BaSrMnWO6 (space group F-43m) / WC (remark: doubtful: it includes the strain energy of another functional's geometry) / mixing energy relative to Ba2MnWO6 and Sr2MnWO6 in the Fm-3m structure 4.917 meV/atom